When the band of the torsion of OH bonded to Si (mixed with the bend of OH bonded to Ta; the higher in wavenumber of 2 such; one mode per cell) at the reacting site before the step Ta-O-H* + HfCl4 → Ta-O-HfCl3* + HCl (earlier: TaCl5 binds at O-H and loses Cl as HCl, then H2O replaces the grafted group's Cl with OH, releasing HCl (four times)) on α-cristobalite SiO2(101) with 4.9 single silanols per nm² (1.6 nm² cell) is calculated with r²SCAN+rVV10 (remark: such values missed their lab check in r2SCAN+rVV10), the wave number (harmonic) is 974 cm-1 and the harmonic frequency with H replaced by D is 722 cm-1. When the band of the bend of OH bonded to In and Zn (the higher in wavenumber of 2 such; one mode per cell) at the reacting site after the step O-H* + O-AlMe2* → (O)2AlMe* + CH4 (earlier: AlMe3 monomer binds at O-H and loses Me as CH4) on amorphous InGaZnO4 with 6.9 OH per nm² (1.2 nm² cell) is calculated with rev-vdW-DF2 (remark: such values missed their lab check in r2SCAN+rVV10; one small patch, and a learned potential made the glass; the product may have lower forms), the wave number (harmonic) is 918 cm-1. We ran RPBE at r²SCAN's lattice on C on O's site next to Ge on Ga's site in beta-Ga2O3 (C2/m) (charge 0, at a 3-fold site of O and a 4-fold site of Ga, C1 symmetry, local vibrational mode: the 2nd highest of 2) (remark: its lab check passed, but had no case like this; may lie within the host's longitudinal optical band) and found that its wave number within the harmonic approximation is 847 cm-1. When the band of the rock of CH3 bonded to N (the 2nd highest in wavenumber of 3 such; one mode per cell) at the reacting site after the step Si-H* + Mo(NtBu)2(NMe2)2 → Si-Mo(NtBu)2(NMe2)* + HNMe2 on Si(100)-(2×1), with one H on each dimer atom (1.2 nm² cell) is calculated with PBEsol (remark: the product may have lower forms), the wave number (harmonic) is 1088 cm-1. When a gain peak (mostly the symmetric B-H stretch of BH2 bonded to B and N) in the infrared difference spectrum (after less before, reacting groups only, field normal to the surface, 20 cm-1 line width) of the step N-H* + B2H6 → N-B2H5* + H2 on β-Si3N4(0001) surface terminated with 6.0 NH2 and 6.0 NH per nm² (1.5 nm² supercell) is calculated with r²SCAN+rVV10 (remark: such values missed their lab check in r2SCAN+rVV10; the product may have lower forms), the wave number (harmonic) is 2523 cm-1. We ran PBEsol on the band of the rock of CH2 bonded to Al and C (mixed with the Al-C stretch of CH2 bonded to Al and C; the lower in wavenumber of 2 such; one mode per cell) at the reacting site after the step O-H* + AlEt3 → O-AlEt2* + C2H6 on hydroxylated m-HfO2(-111) with 2.3 terminal and 2.3 bridging OH groups per nm² (1.3 nm² supercell) (remark: such values missed their lab check in r2SCAN+rVV10; the product may have lower forms) and found that its wave number (harmonic) is 534 cm-1. When the band of the antisymmetric Mo-O stretch of O bonded to two Al and Mo (mixed with the skeletal bend at Al bonded to six O; one mode per cell) at the reacting site before the step O-H* + (O)2MoF4* → (O)3MoF3* + HF (earlier: MoF6 binds at O-H and loses F as HF, then the grafted group loses F as HF to another O-H) on hydroxylated α-Al2O3(0001) with a bridging OH density of 15.3 nm⁻² (1.4 nm² supercell) is calculated with PBEsol (remark: such values missed their lab check in r2SCAN+rVV10; less sure, as it couples to atoms that were held), the wave number (harmonic) is 726 cm-1.